SnPb3CGe3 in P3m1, trigonal by DFT-HSE06 → DOS near EF (about ±0.2 eV) 0.120 states/eV per atom, G_VRH 28.52 GPa, VRH-averaged elastic modulus E 72.46 GPa, elastic modulus C11 87.86 GPa, elastic modulus C12 37.33 GPa, elastic modulus C13 25.46 GPa
D019 MoIr3 by DFT-HSE06 (remark: doubtful) → DOS near EF (about ±0.2 eV) 0.429 states/eV per atom
YMn2O6 in P-31m, trigonal by DFT-r2SCAN → DOS near EF (about ±0.2 eV) 0.517 states/eV per atom, spin polarization ratio near the Fermi energy 100 %, G_VRH 67.24 GPa, VRH-averaged elastic modulus E 178.6 GPa, elastic modulus C11 301.5 GPa, elastic modulus C12 148.3 GPa
Lu3SeP2 in Immm, orthorhombic by DFT-PBEsol → DOS near EF (about ±0.2 eV) 0.232 states/eV per atom, G_VRH 67.25 GPa, VRH-averaged elastic modulus E 163.4 GPa, Poisson's ratio from the Hill-averaged bulk and shear moduli 0.215, isotropic aggregate VP 4.555 km s⁻¹, speed of sound (shear waves, polycrystal) 2.744 km s⁻¹